Calculated properties

According to RPBE//r²SCAN+rVV10, the etch step *W + *OH + HCl(g) → *W-Cl + H2O(g) (HCl turning OH into H2O; once the site has reacted with 1 HCl) on W(110), with half a layer of O in threefold hollows (2×1) (1.13 nm² cell) (remark: not checked against measurements; a lower path may exist) has an activation energy Ea, referenced to the adsorbed state of 0.35 eV, a transition-state energy relative to the separated reactants of 0.26 eV and a barrier for the reverse step, starting from the adsorbed products of 0.56 eV.
According to r²SCAN+rVV10, the reaction O-H* + SiMe3(NHSiMe3) → O-SiMe3* + SiMe3(NH2) (SiMe3(NHSiMe3) = hexamethyldisilazane) on amorphous SiO2 with 4.1 OH per 100 Å² of surface (1.45 nm² of surface per supercell) (remark: this method missed its lab check on barriers; one patch of a glass that a learned potential made; the reference surface relaxed to a lower form; the slab has a lower form) has an activation energy Ea referenced to the adsorbed state of 0.53 eV, a transition-state energy relative to the separated reactants of -0.58 eV and a highest barrier measured from an on-path minimum of 0.60 eV.
At the rev-vdW-DF2//r²SCAN+rVV10 level, the etch step *HfF2 + HF(g) → *HfF2-F + H (on 1 O) (HF splitting its H-F bond; once the site has reacted with 2 HF) on clean monoclinic HfO2(001) surface (periodic surface cell, 1.06 nm² in area) (remark: not checked against measurements; a barrierless path may exist; a higher saddle may lie on the way; a lower path may exist; the saddle covers only a later part of the step; the saddle may be that of another motion; the surface is metastable, as it has a lower form) shows an activation energy Ea, referenced to the adsorbed state of 0.28 eV and a transition-state energy relative to the separated reactants of -0.19 eV.
At the ωB97M-V//r²SCAN+rVV10 level, the reaction CH3S* + H2 → MeSH + H* at a full inhibitor layer of methanethiol (bound by MeSH + OH* → CH3S* + H2O; 4.5 per nm²) on amorphous Al2O3 with 7.2 OH per 100 Å² of surface (1.11 nm² of surface per supercell) (remark: r2SCAN+rVV10 missed its lab check on layers' densities and losses; one patch of a glass that a learned potential made; the slab has a lower form) shows an activation energy Ea referenced to the adsorbed state of 1.82 eV, a transition-state energy relative to the separated reactants of 1.70 eV, an adsorbed-product state energy with respect to the isolated reactants of 0.58 eV, an E(separated products) − E(separated reactants) of 1.20 eV and a byproduct desorption energy, E_des of 0.62 eV.
According to r²SCAN+rVV10, the reaction H* + H* → H2(g) (recombinative desorption) at two neighbouring atoms of a step's edge (Ge-H and Ge-H) on Si(001)-(2×1)-H surface with SB steps (unrebonded) (slab model with a 4.73 nm² lateral cell) (remark: this method missed its lab check on barriers; a spin crossing wasn't calculated; a state with two lone dangling bonds may have a lower, spin-polarized form) has an activation energy barrier (Ea) of 1.90 eV and a ΔE‡_rev (adsorbed products) of 0.02 eV.
According to r²SCAN+rVV10, the reaction [CH3O]* + Ru(EtCp)(dmpd) → dmpd* + [CH3O]Ru(EtCp) (Ru(EtCp)(dmpd) = (2,4-dimethylpentadienyl)(ethylcyclopentadienyl)ruthenium) at a full inhibitor layer of trimethoxy(propyl)silane (bound by Si(nPr)(OMe)3 → SiC5H13O2* + CH3O*; 1.7 per nm²) on clean TiN(100) (1.78 nm² of surface per supercell) (remark: not checked against measurements; from a constrained structure, not a true saddle; its electronic state is in doubt) has an activation energy Ea referenced to the adsorbed state of 5.08 eV.
At the HSE06-D3(BJ)//r²SCAN+rVV10 level, the reaction Cl* + H* → HCl(g) (recombinative desorption) at neighbouring atoms of two dimers in one row (Si-Cl and Si-H) on H-terminated Si(001)-(2×1) apart from the reaction site, with one subsurface Sn atom directly below the reaction site (slab model with a 2.36 nm² lateral cell) (remark: r2SCAN+rVV10 missed its lab check on barriers; a lower path may exist) shows an activation energy barrier (Ea) of 2.95 eV, a ΔE‡_rev (adsorbed products) of 0.12 eV and an overall activation energy, largest rise from any state to a later one, with desorption included of 3.14 eV.
At the rev-vdW-DF2//r²SCAN+rVV10 level, the reaction N-SiH3* + N → N-SiH2* + NH (hydrogen abstraction by a radical; following N-H* + SiH3(NiPr2) → N-SiH3* + HNiPr2; the grafted Si is bonded to one NH of the surface) on β-Si3N4(0001) slab with 6.0 NH2 and 6.0 NH surface sites per nm² (simulation box cross-sectional area: 1.50 nm2) (remark: not checked against measurements) shows a forward barrier from the adsorbed state of 0.24 eV, a transition-state energy relative to the separated reactants of 0.09 eV, a ΔE‡_rev (adsorbed products → TS) of 0.19 eV and an overall activation energy (maximum energy increase from any state to any later state, including desorption) of 0.29 eV.
At the RPBE//r²SCAN+rVV10 level, the etch step (*Si)2SiF2 + H2O(g) → (*Si)SiF2(OH) + *SiH (H2O breaking the Si-Si back bond; once the site has reacted with 1 HF) on Si(100)-(2×1) passivated with one H per dimer atom (two per dimer) (periodic surface cell, 1.18 nm² in area) (remark: r2SCAN+rVV10 missed its lab check on barriers) shows an activation energy Ea, referenced to the adsorbed state of 1.29 eV, a transition-state energy relative to the separated reactants of 1.46 eV, an Ea,rev of 1.72 eV and an overall barrier height, max(Ej − Ei) for state j after state i of 1.46 eV.
According to rev-vdW-DF2//r²SCAN+rVV10, the reaction Cl* + H* → HCl(g) (recombinative desorption) at neighbouring atoms of two dimers in one row (Ge-Cl and Ge-H) on otherwise clean 2×1 surface of fully strained Si0.75Ge0.25(001) on Si, in-plane strain −1.0% (slab model with a 2.36 nm² lateral cell) (remark: r2SCAN+rVV10 missed its lab check on barriers; one random arrangement of the alloy; the saddle may be that of another motion) has an activation energy barrier (Ea) of 1.17 eV, a ΔE‡_rev (adsorbed products) of 0.14 eV and an overall activation energy, largest rise from any state to a later one, with desorption included of 1.45 eV.
At the r²SCAN on r²SCAN+rVV10 geometries level, the reaction Nb-O + H2O → Nb-OH + H-O of one molecule with one Nb-O bond in amorphous Nb2O5 (at one 1.86 Å bond picked for a low transition state and for a low product, with the attacked Nb bonded to 5 O, and the leaving O to 2 Nb at an angle of 110° to the bond) (remark: barely checked against measurements; a learned potential made the glass; other bonds change too; probably about 0.2 eV too low, to judge by coupled cluster on molecules; the search is unsure in glasses with a metal; the attacked bond doesn't fully break) shows a barrier to reaction from the molecule's energetically most favourable state beside the bond of 0.72 eV.
At the r²SCAN+rVV10 level, the reaction C4H12NOSi* + H2 → C4H13NOSi + H* at a full inhibitor layer of bis(dimethylamino)dimethylsilane (bound by SiMe2(NMe2)2 + H* → SiC4H12N* + C2H7N; 2.0 per nm²) on amorphous TiO2 with 4.1 OH per 100 Å² of surface (1.46 nm² of surface per supercell) (remark: this method missed its lab check on layers' densities and losses; one patch of a glass that a learned potential made) shows an activation energy Ea referenced to the adsorbed state of 1.71 eV, a transition-state energy relative to the separated reactants of 1.64 eV, an adsorbed-product state energy with respect to the isolated reactants of 1.50 eV, an E(separated products) − E(separated reactants) of 2.57 eV and a byproduct desorption energy, E_des of 1.08 eV.
According to rev-vdW-DF2//r²SCAN+rVV10, the reaction Ru(EtCp)2 → Ru(EtCp)* + EtCp* (Ru(EtCp)2 = bis(ethylcyclopentadienyl)ruthenium) on hydroxylated (-111) surface of monoclinic ZrO2, with 4.5 bridging OH groups per nm² (1.33 nm² of surface per supercell) (remark: r2SCAN+rVV10 missed its lab check on barriers; the saddle may be that of another motion) has an activation energy Ea referenced to the adsorbed state of 2.47 eV and a transition-state energy relative to the separated reactants of 1.60 eV.
At the r²SCAN+rVV10 level, the reaction MoO2Cl2 → MoO2Cl* + Cl* (dissociative adsorption) on clean AlN(10-10) (slab model with a 0.93 nm² lateral cell) (remark: this method missed its lab check on barriers; a lower path may exist; no saddle was found) shows a forward barrier from the beginning of the reaction path of 0.00 eV.
According to rev-vdW-DF2//r²SCAN+rVV10, the etch step (*Ge)(*GeH)2GeH + HCl(g) → (*Ge)(*GeH)GeHCl + *GeH2 (HCl breaking the Ge-Ge chain bond) on Ge(110) surface with each topmost Ge atom bonded to one H atom (simulation box with 1.36 nm² in-plane area) (remark: r2SCAN+rVV10 missed its lab check on barriers) has a forward barrier from the adsorbed state of 1.78 eV, a transition-state energy relative to the separated reactants of 1.63 eV, an activation energy of the reverse reaction of 1.21 eV and an Ea,overall (largest value of later-state energy minus earlier-state energy) of 1.78 eV.
According to RPBE//r²SCAN+rVV10, the reaction SiH4(g) + H* → SiH3* + H2(g) (exchange with a surface group; the molecule's Si atom gives one of its own H atoms to the leaving group, and takes the surface's) at a surface Si atom at a step's edge on H-covered 4H-SiC(000-1) with bilayer steps (2.62 nm² cell) (remark: not checked against measurements) has an Ea (relative to the adsorbed state) of 2.23 eV, a transition-state energy relative to the separated reactants of 2.35 eV, a ΔE‡_rev (adsorbed products) of 1.83 eV and an overall activation energy, largest rise from any state to a later one, with desorption included of 2.35 eV.
According to rev-vdW-DF2//r²SCAN+rVV10, the reaction MoO2Cl2 → MoOCl2* + O* on Ru(0001) slab carrying a complete H adlayer in the fcc hollows (1.01 nm² of surface per supercell) (remark: r2SCAN+rVV10 missed its lab check on barriers) has an activation energy Ea referenced to the adsorbed state of 1.03 eV and a transition-state energy relative to the separated reactants of 0.66 eV.
According to ωB97M-V//r²SCAN+rVV10, the etch step *Sr + *OH + HBr(g) → *Sr-Br + H2O(g) (HBr turning OH into H2O, with its Br going to Sr; once the site has reacted with 1 HBr) on bare tetragonal SrTiO3(001), SrO-ended (1.21 nm² cell) (remark: not checked against measurements; a barrierless path may exist; a higher saddle may lie on the way; no saddle was found) has a barrier height measured from the initial state of the reaction path of 1.05 eV.
At the PBE0-D3(BJ) on r²SCAN+rVV10 geometries level, the reaction Si-C + NH3 → Si-NH2 + H-C of one molecule with one Si-C bond in non-crystalline SiCN hydrogenated to 21 at.% H (cell formula Si46N32C26H28) (averaged over 3 representative bonds) (remark: barely checked against measurements; the glass is a bond-switching model; this glass's gap and easiest reactions may be those of defects; probably about 0.2 eV too low, to judge by coupled cluster on molecules; many such bonds gave no path; at some sites a higher saddle may lie on the way; at some sites it includes the molecule's move from another atom, where it may react more easily) shows a barrier to reaction from the molecule's energetically most favourable state beside the bond of 1.68 eV.
At the r²SCAN+rVV10 level, the reaction aniline → C6H6N* + H* (by C-H scission) on bare C54-TiSi2(001) (1.57 nm² cell) (remark: this method missed its lab check on barriers; includes a rearrangement of the surface; the slab has a lower form) shows an activation energy Ea referenced to the adsorbed state of 1.38 eV.
According to r²SCAN on r²SCAN+rVV10 geometries, the reaction Zn-O + H2O → Zn-OH + H-O of one molecule with one Zn-O bond in Zn2SiO4 (amorphous) (one representative scissile bond (1.9 Å), attacked Zn centre bound to 4 O, leaving-group O bound to 1 Si and 2 Zn at 113° and 119° to the scissile bond) (remark: barely checked against measurements; a learned potential made the glass; other bonds change too; probably about 0.2 eV too low, to judge by coupled cluster on molecules; the search is unsure in glasses with a metal; includes the molecule's move from another atom, where it may react more easily; the attacked bond doesn't fully break; a higher saddle may lie on the way) has a barrier to reaction from the molecule's energetically most favourable state beside the bond of 1.25 eV.
At the optB88-vdW//r²SCAN+rVV10 level, the reaction O-H* + Mo(cht)(CO)3 → O-Mo(CO)3(cht·H)* (Mo(cht)(CO)3 = tricarbonyl(cycloheptatriene)molybdenum) on a-MoO3 with 4.1 OH/nm² (Mo native oxide model) (1.46 nm² of surface per supercell) (remark: r2SCAN+rVV10 missed its lab check on barriers; an electron probably moves on adsorption; its electronic state is in doubt; one patch of a glass that a learned potential made) shows an activation energy Ea referenced to the adsorbed state of 2.03 eV.